DFT results

PBEsol on r²SCAN+rVV10 geometries predicts that an orthorhombic (Pca2_1) Hf<sub>0.5</sub>Zr<sub>0.5</sub>O<sub>2</sub>(001) ferroelectric capacitor with Mo(110) electrodes at zero bias (8 cation planes thick, ordered alloy, bcc Mo strained to fit the film, abrupt single-domain model, polarization counted from cubic fluorite, with Mo in place of all the outermost cations and 1 O added for each outermost cation at its top interface, polarized away from the top interface) (remark: not checked against measurements; sensitive to spin; the film became distorted at an interface) has a shift of the top interface's electron barrier from the stoichiometric interface's of 1.02 eV.
PBEsol on r²SCAN+rVV10 geometries predicts that a short-circuited Ru(0001)/wurtzite Al<sub>0.67</sub>Sc<sub>0.33</sub>N(0001)/Ru(0001) capacitor (8 cation planes thick, ordered alloy with zigzag chains of the rarer cation, hcp Ru strained to fit the film, abrupt single-domain model, with 1/3 N removed for each outermost cation at its top interface, polarized away from the top interface) (remark: not checked against measurements) has a shift of the top interface's electron barrier from the stoichiometric interface's of -0.11 eV.
r²SCAN+rVV10 gives a Pca2_1 Hf<sub>0.5</sub>Zr<sub>0.5</sub>O<sub>2</sub>(111) ferroelectric capacitor with Pt(111) electrodes under short-circuit boundary conditions (6 cation planes thick, ordered alloy, fcc Pt strained to fit the film, abrupt single-domain model, polarization counted from cubic fluorite, with Nb in place of all the outermost cations and 1/2 O added for each outermost cation at its top interface, polarized toward the top interface) (remark: not checked against measurements; an electrode reconstructed; rough, as the potential in the film isn't linear; the film became distorted at an interface; an electrode reconstructed in the reference capacitor) a shift of the top interface's electron barrier from the stoichiometric interface's of -0.45 eV.
PBEsol on r²SCAN+rVV10 geometries predicts that an orthorhombic (Pca2_1) Hf<sub>0.5</sub>Zr<sub>0.5</sub>O<sub>2</sub>(111) ferroelectric capacitor with Ru(0001) electrodes at zero bias (6 cation planes thick, ordered alloy, hcp Ru strained to fit the film, abrupt single-domain model, polarization counted from cubic fluorite, with V in place of all the outermost cations and 1/2 O added for each outermost cation at its top interface, polarized away from the top interface) (remark: not checked against measurements; sensitive to spin) has a shift of the top interface's electron barrier from the stoichiometric interface's of 0.23 eV.
TASK on r²SCAN+rVV10 geometries gives a shorted capacitor of polar (Pca21) Hf0.5Zr0.5O2 (001) between Ta-ended TaN(111) electrodes (8 cation planes thick, ordered alloy, rock-salt TaN strained to fit the film, abrupt single-domain model, polarization counted from cubic fluorite, with 1/2 H added for each outermost cation at its top interface, polarized away from the top interface) (remark: not checked against measurements; an electrode reconstructed in the reference capacitor) a shift of the top interface's electron barrier from the stoichiometric interface's of -0.14 eV.
r²SCAN+rVV10 gives an MFM capacitor at V = 0 (film: Pca21 Hf<sub>0.5</sub>Zr<sub>0.5</sub>O<sub>2</sub> (001), both electrodes: RuO<sub>2</sub> (100) with O termination) (8 cation planes thick, ordered alloy, rutile RuO2 strained to fit the film, abrupt single-domain model, polarization counted from cubic fluorite, with 1 O removed for each outermost cation at its top interface, polarized away from the top interface) (remark: not checked against measurements; an electrode reconstructed; sensitive to spin; sensitive to spin in the reference capacitor; the reference film became distorted at an interface) a shift of the top interface's electron barrier from the stoichiometric interface's of -1.50 eV.
TASK on r²SCAN+rVV10 geometries predicts that a polar tetragonal (P4mm) PbTiO<sub>3</sub>(001) slab between the (001) faces of two short-circuited platinum electrodes (17 cation planes thick, ending in TiO2, fcc Pt strained to fit the film, abrupt single-domain model, with Al in place of all the outermost cations at its top interface, polarized toward the top interface) (remark: not checked against measurements; carriers spilled into the film in r2SCAN+rVV10, so barriers and fields reflect a pinned band edge, not the interface) has a shift of the top interface's electron barrier from the stoichiometric interface's of -0.58 eV.
RPBE on r²SCAN+rVV10 geometries gives a polar tetragonal (P4mm) BaTiO<sub>3</sub>(001) slab between the (001) faces of two short-circuited platinum electrodes (17 cation planes thick, ending in TiO2, fcc Pt strained to fit the film, abrupt single-domain model, with Nb in place of all the outermost cations at its top interface, polarized toward the top interface, reached by spontaneous reversal from the opposite polarity) (remark: not checked against measurements; carriers spilled into the film in r2SCAN+rVV10, so barriers and fields reflect a pinned band edge, not the interface in the reference capacitor) a shift of the top interface's electron barrier from the stoichiometric interface's (with the stoichiometric capacitor polarized the opposite way) of 0.30 eV.
r²SCAN+rVV10 gives a short-circuited Pt(111)/wurtzite AlN(0001)/Pt(111) capacitor (8 cation planes thick, fcc Pt strained to fit the film, abrupt single-domain model, with 1/3 N added for each outermost cation at its top interface, polarized away from the top interface) (remark: not checked against measurements; an electrode reconstructed; an electrode reconstructed in the reference capacitor) a shift of the top interface's electron barrier from the stoichiometric interface's of -0.88 eV.
PBEsol on r²SCAN+rVV10 geometries predicts that a shorted capacitor of polar (Pca21) ZrO2 (111) between Ru(0001) electrodes (6 cation planes thick, hcp Ru strained to fit the film, abrupt single-domain model, polarization counted from cubic fluorite, with 1/2 O added and 1/2 H added for each outermost cation at its top interface, polarized toward the top interface) (remark: not checked against measurements) has a shift of the top interface's electron barrier from the stoichiometric interface's of 0.41 eV.
RPBE on r²SCAN+rVV10 geometries predicts that a short-circuited Mo(110)/wurtzite Al<sub>0.67</sub>Sc<sub>0.33</sub>N(0001)/Mo(110) capacitor (8 cation planes thick, ordered alloy with zigzag chains of the rarer cation, bcc Mo strained to fit the film, abrupt single-domain model, with 1 N removed and 1 O added for each outermost cation at its top interface, polarized away from the top interface) (remark: not checked against measurements) has a shift of the top interface's electron barrier from the stoichiometric interface's of -0.05 eV.
TASK on r²SCAN+rVV10 geometries predicts that a slab of Pca2_1 Hf<sub>0.5</sub>Zr<sub>0.5</sub>O<sub>2</sub>(001) in contact on both sides with the Si face of short-circuited CoSi<sub>2</sub>(001) electrodes (8 cation planes thick, ordered alloy, fluorite-type CoSi2 strained to fit the film, abrupt single-domain model, polarization counted from cubic fluorite, with 1/2 O removed and 1/2 F added for each outermost cation at its top interface, polarized toward the top interface) (remark: not checked against measurements; the electrode is strained by up to 5.1%) has a shift of the top interface's electron barrier from the stoichiometric interface's of 0.40 eV.
r²SCAN+rVV10 predicts that a shorted capacitor of polar (Pca21) ZrO2 (001) between Ti-ended TiN(111) electrodes (8 cation planes thick, rock-salt TiN strained to fit the film, abrupt single-domain model, polarization counted from cubic fluorite, with 1/2 O added for each outermost cation at its top interface, polarized away from the top interface) (remark: not checked against measurements; a band edge is near the Fermi level in r2SCAN+rVV10, so carriers may spill into the film; electrons in the film probably pin an interface's barrier; a band edge is near the Fermi level in r2SCAN+rVV10, so carriers may spill into the film in the reference capacitor; electrons in the film probably pin an interface's barrier in the reference capacitor) has a shift of the top interface's electron barrier from the stoichiometric interface's of -0.27 eV.
PBEsol on r²SCAN+rVV10 geometries gives a short-circuited SrRuO<sub>3</sub>/PbTiO<sub>3</sub>/SrRuO<sub>3</sub> (001) capacitor with a tetragonal P4mm film and SrO-terminated electrodes (17 cation planes thick, ending in TiO2, cubic perovskite SrRuO3 strained to fit the film, abrupt single-domain model, with Nb in place of all the outermost cations at its top interface, polarized away from the top interface) (remark: not checked against measurements; sensitive to the k-mesh; carriers spilled into the film in r2SCAN+rVV10, so barriers and fields reflect a pinned band edge, not the interface; electrons in the film probably pin an interface's barrier; sensitive to spin in the reference capacitor; a band edge is near the Fermi level in r2SCAN+rVV10, so carriers may spill into the film in the reference capacitor) a shift of the top interface's electron barrier from the stoichiometric interface's of -0.93 eV.
PBEsol on r²SCAN+rVV10 geometries predicts that an MFM capacitor at V = 0 (film: Pca21 HfO<sub>2</sub> (001), both electrodes: TiN (111) with Ti termination) (8 cation planes thick, rock-salt TiN strained to fit the film, abrupt single-domain model, polarization counted from cubic fluorite, with 1/2 O removed for each outermost cation at its top interface, polarized away from the top interface) (remark: not checked against measurements) has a shift of the top interface's electron barrier from the stoichiometric interface's of 0.06 eV.
TASK on r²SCAN+rVV10 geometries predicts that a Pca2_1 Hf<sub>0.5</sub>Zr<sub>0.5</sub>O<sub>2</sub>(111) ferroelectric capacitor with Rh(111) electrodes under short-circuit boundary conditions (6 cation planes thick, ordered alloy, fcc Rh strained to fit the film, abrupt single-domain model, polarization counted from cubic fluorite, with 1 O removed for each outermost cation at its top interface, polarized toward the top interface) (remark: not checked against measurements) has a shift of the top interface's electron barrier from the stoichiometric interface's of -0.96 eV.